Computed values

Calculations on anhydrite (CaSO4) in Cmcm (-0.8% uniaxial strain along [100]) with mBJ (remark: doubtful) yield a hole mass (harmonic mean over directions) of 4.629 m_e.
With PBEsol, we obtain for ordered Na$_{0.5}$Li$_{0.5}$S in P6$_3$/mmc, hexagonal (biaxial ε$_∥$ = +1.5%, (0001) plane) a hole mass (harmonic mean over directions) of 0.737 m_e, an energy relative to the unstrained cell of 1.816 meV/atom and a mean in-plane stress, positive in tension of 1.085 GPa.
With LDA, we obtain for PbYPI2 in P-6m2 (remark: doubtful) a hole mass (harmonic mean over directions) of 1.246 m_e.
With LAK, we obtain for ordered Hf$_{0.4}$Zr$_{0.6}$O$_2$ in R$\bar{3}$m, rhombohedral (-1% [0001] uniaxial strain) a hole mass (harmonic mean over directions) of 0.725 m_e.
With LDA, we obtain for BN in P63/mmc (+1% biaxial strain in the (0001) plane, other dimensions held) (remark: doubtful) a hole mass (harmonic mean over directions) of 1.099 m_e.
Calculations on WMo3S8 in P-6m2 with PBE yield a hole mass (harmonic mean over directions) of 0.790 m_e.
With r²SCAN, we obtain for GeSiN$_2$O in Cc, monoclinic (remark: doubtful) a hole mass (harmonic mean over directions) of 5.117 m_e.
Calculations on the yttrium gallium nitride YGa$_2$N$_3$ in P3m1, trigonal with PBEsol (remark: doubtful) yield a hole mass (harmonic mean over directions) of 1.112 m_e.
With WC, we obtain for manganese(II) selenide in Cmc2$_1$, orthorhombic (remark: doubtful) a hole mass (harmonic mean over directions) of 0.982 m_e.
With PBE, we obtain for the barium calcium zirconium oxide BaCaZr$_2$O$_6$ in P4/mmm, tetragonal (remark: doubtful) a hole mass (harmonic mean over directions) of 1.276 m_e.
With PBE, we obtain for ordered AgCl$_{0.5}$I$_{0.5}$ in R$\bar{3}$m, rhombohedral a hole mass (harmonic mean over directions) of 0.461 m_e.
Calculations on WSSe in P3m1, trigonal (+0.75% [11$\bar{2}$0] uniaxial strain) with PBE+D3(BJ) yield a hole mass (harmonic mean over directions) of 0.710 m_e.